crystal, symmetry, case, method, remark, result
AlFeIrTi, F-43m, substitutional carbon impurity at the aluminum site (C_Al), r²SCAN with HSE06 band edges, -, donor level (1+/0) above Ev 0.32 eV; donor level (1+/0) below Ec 1.30 eV
wurtzite aluminum nitride, -, lithium–lithium complex (Li_Al–Li_Al), r2SCAN, Li_Al–Li_Al can rearrange into a lower defect, double acceptor level (1−/2−) above Ev 1.18 eV; triple acceptor level (2−/3−) above Ev 1.71 eV
Rb2PdF6, Fm-3m, Sr on Rb's site, HSE06, further charges may be stable, donor level (1+/0) above Ev 3.36 eV; donor level (1+/0) below Ec 1.25 eV
BiCuOSe (bismuth copper oxyselenide), P4/nmm, bismuth on the copper site (Bi_Cu), HSE06, further charges may be stable, double donor level (2+/1+) above Ev 1.13 eV; double donor level (2+/1+) below Ec 0.00 eV; donor level (1+/0) above Ev 1.13 eV; donor level (1+/0) below Ec 0.00 eV